Simulation summary

WCrN2 [I4mm], (110) surface, 7.8 Å film; LDA (remark: doubtful: it includes the strain energy of another functional's geometry); surface energy 2.00 J/m²
NbW intermetallic [Cmme], (010) surface, t$_{film}$ = 9.1 Å; PBE; surface energy 2.68 J/m²
anatase IrO$_2$(110) surface [I4$_1$/amd], t$_{film}$ = 4.1 Å; r2SCAN+D3(BJ); surface energy 2.25 J/m²
zinc tin antimonide (ZnSnSb$_2$) [I-42d], (110) surface, t$_{film}$ = 6.8 Å; PBE; surface energy 0.45 J/m²
CuO [P42/mmc], (101) surface, 12.8 Å film; PET-OMat-S (machine-learned potential); surface energy 0.67 J/m²
BaFe2PAs [I4mm], (100) surface, 7.7 Å film; PET-OMat-S (machine-learned potential); surface energy 1.08 J/m²
zirconium hafnium oxide (ZrHfO$_4$) [I-4m2], (100) surface, t$_{film}$ = 6.0 Å; revPBE (remark: doubtful: it includes the strain energy of another functional's geometry); surface energy 0.84 J/m²
CdZn2Se3 [P63mc], (10-10) surface, 10.6 Å film; PBEsol; surface energy 0.30 J/m²
hcp Ni [P63/mmc], (10-10) surface, 12.9 Å film; PET-OMat-S (machine-learned potential); surface energy 2.06 J/m² [measured: Ni (Fm-3m): mean surface energy 1.9 J/m² (at high temperature, weighted wire creep)]
SrIn2P2 [P63/mmc], (11-20) surface, 8.3 Å film; PBE; surface energy 0.69 J/m²
RhCoAl$_2$ intermetallic [P4/mmm], (110) surface, t$_{film}$ = 4.2 Å; PBE; surface energy 2.07 J/m²
RuRhAl$_2$ intermetallic [P4/mmm], (110) surface, t$_{film}$ = 10.5 Å; r2SCAN; surface energy 2.38 J/m²
TaMo$_2$ intermetallic [Fmmm], (110) surface, t$_{film}$ = 6.6 Å; PBE; surface energy 3.12 J/m²
magnesium mercury sulfide (MgHg$_2$S$_3$) [P3m1], (11-20) surface, t$_{film}$ = 8.2 Å; PBEsol; surface energy 0.34 J/m²
fcc Cu(111) surface, t$_{film}$ = 22.7 Å; PBE (remark: doubtful: it includes the strain energy of another functional's geometry); surface energy 1.29 J/m² [measured: Cu (Fm-3m): mean surface energy 1.65 J/m² (solid-vapor)]
In$_4$AlP$_4$Sb(010) surface [Cm], t$_{film}$ = 6.3 Å; MACE-MPA-0 (machine-learned potential); surface energy 0.53 J/m²
lanthanum palladium antimonide (LaPd$_2$Sb$_2$) [P4/nmm], (100) surface, t$_{film}$ = 6.9 Å; PBE (remark: doubtful: it includes the strain energy of another functional's geometry); surface energy 0.67 J/m²
rhombohedral NaNbO$_3$(11-20) surface [R3c], t$_{film}$ = 8.2 Å; MACE-MPA-0 (machine-learned potential); surface energy 0.83 J/m²
titanium chromium oxide (TiCrO$_4$) [Cmmm], (010) surface, t$_{film}$ = 13.0 Å; WC (remark: doubtful: it includes the strain energy of another functional's geometry); surface energy 0.64 J/m²
HfZrCN(11-20) surface [R3m], t$_{film}$ = 6.5 Å; PBE (remark: doubtful: it includes the strain energy of another functional's geometry); surface energy 3.14 J/m²
Cu$_2$NiSn intermetallic [Ama2], (100) surface, t$_{film}$ = 4.3 Å; MACE-MPA-0 (machine-learned potential); surface energy 0.92 J/m²
Zn$_3$S$_2$Se(100) surface [Imm2], t$_{film}$ = 7.6 Å; Stillinger-Weber (force field); surface energy 1.08 J/m²
scandium indium nitride (Sc$_3$InN$_4$) [C2/m], (010) surface, t$_{film}$ = 6.4 Å; PBEsol; surface energy 2.39 J/m²
byströmite (MgSb$_2$O$_6$), (100) surface, t$_{film}$ = 7.0 Å; PET-OMat-S (machine-learned potential); surface energy 1.14 J/m²
Fe$_4$Co intermetallic [I4/mmm], (001) surface, t$_{film}$ = 7.0 Å; LDA (remark: doubtful: it includes the strain energy of another functional's geometry); surface energy 3.35 J/m²
calcium zinc oxide (CaZn$_3$O$_4$) [Amm2], (010) surface, t$_{film}$ = 11.8 Å; WC (remark: doubtful: the cells may differ in a second way, such as a distortion that only some of them made, so their differences needn't come from the stated change); surface energy 0.89 J/m²
RuCuAl$_4$ intermetallic [I422], (100) surface, t$_{film}$ = 12.0 Å; vdW-DF-cx (remark: doubtful: it includes the strain energy of another functional's geometry); surface energy 1.90 J/m²
hafnium titanium nitride (Hf$_2$TiN$_3$) [P-3m1], (10-10) surface, t$_{film}$ = 5.4 Å; PBEsol; surface energy 2.95 J/m²
hafnium tantalum carbide (HfTa$_2$C$_3$) [I4/mmm], (001) surface, t$_{film}$ = 13.5 Å; PBE (remark: doubtful: it includes the strain energy of another functional's geometry); surface energy 1.69 J/m²
Au(111) surface [Fm-3m], t$_{film}$ = 4.7 Å; PBEsol; surface energy 0.96 J/m² [measured: Au (Fm-3m): mean surface energy 1.4 J/m² (solid-vapor)]
rock-salt ZrN [Fm-3m], (110) surface, 8.1 Å film; PBEsol; surface energy 2.95 J/m²
MoSi$_3$C$_4$(11-20) surface [P3m1], t$_{film}$ = 6.2 Å; r2SCAN+rVV10 (remark: doubtful: it includes the strain energy of another functional's geometry); surface energy 2.65 J/m²